According to r2SCAN, the Ga2Ir3La (30-31) surface (P6/mmm, no. 191) has a surface energy per unit area of 1.72 J/m^2.
At the r2SCAN+rVV10 level, the (21-30) surface of CaZn4Te5 (P3m1) shows a surface energy per unit area of 0.35 J/m^2.
According to r2SCAN+rVV10, the ZnCdSi2As4 (110) surface (I-4, no. 82) has a surface energy per unit area of 0.82 J/m^2.
According to r2SCAN, the Y3Ge2 (221) surface (P4/mbm, no. 127) has a surface energy per unit area of 1.15 J/m^2.
At the r2SCAN level, the BeV20Si4C7 (011) surface (Cmm2, no. 35) shows a surface energy per unit area of 3.16 J/m^2.
At the r2SCAN+rVV10 level, the ZnSiBiSb (0001) surface (R3m, no. 160) shows a surface energy per unit area of 0.44 J/m^2.
According to r2SCAN, the Cd2SiO4 (310) surface (Pnma, no. 62) has a surface energy per unit area of 0.77 J/m^2.
At the r2SCAN level, the (1-11) surface of Hf3SnO8 (P1) shows a surface energy per unit area of 1.48 J/m^2.